| formula | symmetry | theory | shear modulus [GPa] | Young's modulus [GPa] | Poisson ratio | density [g/cm³] | hydrostatic bulk modulus [GPa] | universal anisotropy index |
|---|---|---|---|---|---|---|---|---|
| ZnRhFeV | F-43m, #216 | r2SCAN | 69.7 | 185 | 0.33 | 8.93 | 177 | 1.3 |
| W3VTa | Cmcm, #63 | r2SCAN | 92.0 | 248 | 0.35 | 16.6 | 269 | 0.31 |
| Al2Au2Ni3 | R-3m, #166 | r2SCAN | 42.6 | 117 | 0.37 | 10.7 | 155 | 0.62 |
| Sr2Ir2Sn | C2/c | r2SCAN | 36.1 | 93.8 | 0.30 | 9.09 | 75.2 | 0.33 |
| CrSrN2 | P21/c, #14 | r2SCAN | 27.9 | 76.0 | 0.36 | 4.69 | 91.9 | 1.1 |
| MoAl2O6 | P42/mnm, #136 | r2SCAN | 136 | 341 | 0.26 | 4.73 | 232 | 1.1 |
| α-VIr | Cmmm | r2SCAN | 132 | 342 | 0.30 | 14.9 | 280 | 0.36 |
| AlPd6Ge | P4/mmm, #123 | r2SCAN | 51.5 | 141 | 0.37 | 10.5 | 179 | 1.4 |
| Au2Pd6BP | R-3, #148 | r2SCAN | 39.1 | 109 | 0.39 | 11.8 | 165 | 1.6 |
| Ir4Fe3Cr | I4/mmm, #139 | r2SCAN | 127 | 323 | 0.28 | 15.4 | 238 | 1.1 |
| Ca2Rh4GeAs3 | P-4m2 | r2SCAN | 45.2 | 121 | 0.34 | 7.39 | 129 | 0.08 |
| RuC3O3Br2 | C2/m, #12 | r2SCAN+rVV10 | 5.9 | 15.3 | 0.30 | 3.37 | 13.0 | 0.89 |
| Co2Fe2V2GeSi | P-4m2, #115 | r2SCAN | 104 | 272 | 0.30 | 7.90 | 230 | 0.78 |
| FeCu2AsO6 | P1, #1 | r2SCAN+U | 67.0 | 179 | 0.33 | 5.97 | 171 | 0.82 |
| K2SiP2 | Ibam, #72 | r2SCAN+rVV10 | 13.9 | 35.9 | 0.29 | 2.10 | 28.4 | 2.7 |
| BaRhSbO6 | P312 | r2SCAN | 37.5 | 99.4 | 0.32 | 5.48 | 86.3 | 1.3 |
| Ca4SiP | P4/mmm, #123 | r2SCAN | 27.8 | 68.9 | 0.24 | 2.14 | 43.7 | 0.66 |
| La4Si7 | C2221, #20 | r2SCAN | 44.1 | 111 | 0.26 | 4.90 | 76.9 | 0.27 |
| Al2Sr3Si4 | C2/m, #12 | r2SCAN | 41.4 | 100 | 0.21 | 3.29 | 54.8 | 0.21 |
| Ti6AuAs2 | P-62m | r2SCAN | 74.1 | 190 | 0.28 | 7.07 | 144 | 0.13 |
| AlPd6Ta | P4/mmm, #123 | r2SCAN | 92.8 | 241 | 0.30 | 11.8 | 202 | 0.35 |
| ZnBa2SbAs | P21/m, #11 | r2SCAN+rVV10 | 16.6 | 42.4 | 0.28 | 5.16 | 30.5 | 1.0 |
| InLaO3 | P21/m, #11 | r2SCAN | 42.5 | 110 | 0.30 | 6.14 | 71.5 | 1.8 |
| Ti5C4O | R-3m, #166 | r2SCAN | 170 | 416 | 0.22 | 4.99 | 248 | 0.04 |